Calculated properties

## amorphous In-Ga-Zn-O (In:Ga:Zn = 1:1:4), O atom (bonded to 1 In and 3 Zn; 2.67 Å from the defect) (the lower in coupling of 2 such) at an O vacancy holding one H (charge -1; as H on metal; the missing O was bonded to 4 Zn; nearest metals Zn at 1.5 Å, Zn at 1.7 Å, In at 2.1 Å, Zn at 2.7 Å and Zn at 3.3 Å)
r2SCAN results
remark: such values missed their lab check; a learned potential made the glass; it may ionize in a larger cell; metals trap two of the electrons, and in HSE06 such forms are almost never as stable as charge +1
nuclear quadrupole coupling constant C_Q of ¹⁷O: 1.59 MHz
EFG asymmetry parameter η: 0.74

## a-SiO2 (4.1 OH/nm²), reaction O-H* + SiH3(NSi2H6) → O-SiH3* + disilazane, 1.45 nm² supercell, gas pressure 10 Pa
transition-state theory on optB88-vdW//r2SCAN+rVV10 results
remark: r2SCAN+rVV10 missed its lab check on sticking probabilities; one patch of a glass that a learned potential made; the slab has a lower form
log10(r_net / s⁻¹) per site at 150 °C, competing reactions neglected: 1.7
log10(r_net / s⁻¹) per site at 250 °C, competing reactions neglected: 0.9
log10(r_net / s⁻¹) per site at 350 °C, competing reactions neglected: 0.5
log10(r_net / s⁻¹) per site at 450 °C, competing reactions neglected: 0.1

## Si-terminated bare CoSi2(111) surface (outermost trilayer Si-Co-Si), C atom (bonded to O and Co; C-O 1.14 Å, C-Co 1.80 Å; one of 2 alike) of intact adsorbed Co(CO)3(NO), areal coverage of 0.91 per square nanometer
PBEsol ΔSCF on r2SCAN+rVV10 geometries results
remark: not checked against measurements; at best metastable, as a reacted form is lower
C 1s CLS with the bare substrate's work function added, vs. gaseous Co(CO)3(NO) (C site bonded to O and Co): -2.34 eV

## the aqueous cleavage of the Si-N bond of Si(NHSiH3)(NH2)2-NH2 (a cluster model of silicon nitride) by water, 3 further explicit waters, in pure water, associative path
ωB97M-V/SMD//B3LYP-D4 results
remark: this method missed its lab check
ΔG‡ of TS4 (Si–N bond scission) measured from the separated reactants at 25 °C: -7.2 kJ/mol
G_rel of the product complex (25 °C, reference: infinitely separated reactants): -49.9 kJ/mol

## asymmetric 45.0° grain boundary (4 -4 1)/(-1 -14 10) (Σ99) in L12 Al3Sc
LAK + Landauer transport results
remark: the same calculation in r2SCAN missed its lab check on pure metals' clean boundaries; a form of nearly equal energy has another resistance
area-normalized resistance: 2.07 fΩ m²
mean reflection coefficient for electrons arriving from the (4 -4 1) grain: 53.8 %
mean reflection coefficient for electrons arriving from the (-1 -14 10) grain: 54.2 %
area-normalised Landauer conductance, G/A: 0.2609 ×10¹⁵ S/m²

## amorphous In-Ga-O with In:Ga = 2:1, O atom (bonded to 2 In and 1 Ga; 3.16 Å from the defect) at an O vacancy holding one H (charge +1; as H on metal; the missing O was bonded to 1 In and 2 Ga; nearest metals Ga at 2.1 Å, Ga at 2.5 Å, In at 3.1 Å, Ga at 3.2 Å and Ga at 3.6 Å)
HSE06 on r2SCAN geometries results
remark: such values missed their lab check; a learned potential made the glass
nuclear quadrupole coupling constant C_Q of ¹⁷O: 5.07 MHz

## CH3CN adsorbed on the Ni/Si-terminated NiSi(111) surface
r2SCAN+rVV10//rev-vdW-DF2 results
remark: the same calculation in rev-vdW-DF2 missed its lab check
E_ads (negative if bound): -2.13 eV
formation energy referenced to gas-phase CH4, NH3 and H2: 1.70 eV

## gaseous Fe(iPr-amd)⁻, quintet, anion of: (N,N'-diisopropylacetamidinato)iron
B2GP-PLYP-D3(BJ)//ωB97X-D3(BJ) results
remark: the triplet is spin-contaminated, so the true gap may differ much
relative electronic energy of the triplet (quintet = 0): 0.41 eV

## clean TiN(100) surface, reaction Mo(NtBu)2(NMe2)2 → Mo(NtBu)2(NMe2)* + NMe2* (Mo(NtBu)2(NMe2)2 = bis(tert-butylimido)bis(dimethylamido)molybdenum) at a full inhibitor layer of 3-hexyne (bound by hexyne → C6H9* + ½ H2; 2.8 per nm²), less one molecule per cell,, simulation cell cross-section 1.78 nm²
rev-vdW-DF2//r2SCAN+rVV10 results
remark: not checked against measurements; from a constrained structure, not a true saddle
energy of the transition state with respect to the separated reactants: 0.74 eV
activation energy E_a referenced to the adsorbed state: 1.64 eV
change in transition-state energy on inhibition, inhibited minus uninhibited, most favourable site on each surface: 2.92 eV

## reaction CuO(Cp)* → Cu(Cp)* + O* on Cu(111)
rev-vdW-DF2 results
remark: this method puts whole depositions too far uphill
reaction energy relative to isolated adsorbed species, without coadsorbate interactions: 0.03 eV

## CH3NH* on Al-terminated Al3Ti(110)
r2SCAN+rVV10//rev-vdW-DF2 results
remark: the same calculation in rev-vdW-DF2 missed its lab check
formation energy referenced to gas-phase CH4, NH3 and H2: -0.11 eV

## two-dimensional MoS2 monolayer, one impact of a neutral 15 eV Ar atom, arriving at 90° to the surface plane, directed at a point 0.1 Å from the center of the broadest gap among the uppermost atoms, line of approach 1.73 and 1.87 Å from two top sulfur atoms, target at 0 K, depths beneath the host's outermost atom, negative toward the vacuum
r2SCAN molecular dynamics results
remark: one trajectory, not a mean
slab kinetic energy at 78.1 fs: 2.94 eV
slab kinetic energy at 93.9 fs: 3.02 eV
slab kinetic energy at 106.7 fs: 3.69 eV
slab kinetic energy at 119.1 fs: 3.20 eV
slab kinetic energy at 161.2 fs: 5.15 eV